DFT results

Formula	Space group	Case	Theory	Remark	Result
orthorhombic MnFeNi2	Pmmm, no. 47	biaxially strained by +1% in the (100) plane	DFT-PBEsol	-	density of states within about 0.2 eV of the Fermi energy 0.884 states/eV per atom; spin polarization near the Fermi level -46.40 %; maximum site-projected spin moment 3.282 μ_B
hexagonal zinc germanium dinitride (ZnGeN2)	P-6m2, no. 187	cell parameters taken from ZnSiN2	DFT (LDA)	-	density of states within about 0.2 eV of the Fermi energy 0.262 states/eV per atom; mean magnitude of the group velocity on the Fermi surface 4.880 10⁵ m/s
rhombohedral Co3NiSi4	R3, no. 146	-	rSCAN	-	density of states within about 0.2 eV of the Fermi energy 0.387 states/eV per atom
gray tin (elemental tin)	-	-	PBEsol+SOC	doubtful	density of states within about 0.2 eV of the Fermi energy 0.075 states/eV per atom
tetragonal Sr2RuFeO6	P4/mmm, no. 123	-	revPBE+U	-	density of states within about 0.2 eV of the Fermi energy 0.256 states/eV per atom; spin polarization near the Fermi level 22.29 %; maximum site-projected spin moment 4.259 μ_B
TiCo4Al	F-43m	-	DFT (LDA)	-	density of states within about 0.2 eV of the Fermi energy 1.126 states/eV per atom
monoclinic TaMo5	P2/m, no. 10	-	RPBE	-	density of states within about 0.2 eV of the Fermi energy 0.510 states/eV per atom
NbZrO4	P-4m2	-	revPBE	-	density of states within about 0.2 eV of the Fermi energy 0.648 states/eV per atom
PdNb2Te6	-	2D sheet	DFT (LDA)	-	density of states within about 0.2 eV of the Fermi energy 0.305 states/eV per atom
tetragonal HfW	P4/mmm, no. 123	-	DFT-r2SCAN	-	density of states within about 0.2 eV of the Fermi energy 0.900 states/eV per atom; mean magnitude of the group velocity on the Fermi surface 5.029 10⁵ m/s
cubic Ta3SiC4	P-43m, no. 215	uniaxial [001] strain of +2%	rev-vdW-DF2	-	density of states within about 0.2 eV of the Fermi energy 0.557 states/eV per atom
Zr2CN	P4/mmm	-1.2% biaxial strain in the (001) plane	DFT-r2SCAN	-	density of states within about 0.2 eV of the Fermi energy 0.235 states/eV per atom; mean magnitude of the group velocity on the Fermi surface 8.528 10⁵ m/s